Computed values

* unsupported (011) nanosheet comprising 8 cationic layers of orthorhombic Pca21-HfO2, polar c axis, 37 Å² surface cell with 2 H2O adsorbed per face and 1 H⁺ moved from the P+ face to the P− face: one-shot HSE06 on r²SCAN+rVV10 orbitals and geometries (remark: not checked against measurements; the bare film is only metastable; sensitive to the arrangement of H) ionisation energy change ΔIE from the bare film (bulk band-edge reference, two-face average) 0.40 eV
* freestanding (100)-oriented film of TiO2 in the α-PbO2 structure (Pbcn, 6 cation layers thick), orientation given for a 4.5 × 5.5 × 4.9 Å bulk cell, each surface carrying 1 adsorbed H2O per 27 Å²: one-shot HSE06 on r²SCAN+rVV10 orbitals and geometries (remark: not checked against measurements; sensitive to the arrangement of H) ionisation energy change ΔIE from the bare film (bulk band-edge reference, two-face average) -0.74 eV
* unsupported (101) nanosheet comprising 8 cationic layers of orthorhombic Pca21-ZrO2, polar axis [001], (1×2) surface cell of 74 Å² with 1 × (F⁻ adsorbed on the P+ surface, F substituted for O on the P− surface): r²SCAN+rVV10 (remark: not checked against measurements; the bare film is only metastable) ionisation energy change ΔIE from the bare film (bulk band-edge reference, two-face average) 0.66 eV
* nonpolar o-phase (Pbcn) Hf0.5Zr0.5O2 (101) film with 8 layers of metal ions and vacuum on both sides, indices defined for lattice constants 4.9, 5.7, 5.2 Å, hafnium and zirconium occupying alternate planes, double-sided adsorption with 3 H2O per side in a 41 Å² cell: r²SCAN+rVV10 (remark: not checked against measurements; the bare film is only metastable; sensitive to the arrangement of H) ionisation energy change ΔIE from the bare film (bulk band-edge reference, two-face average) -0.90 eV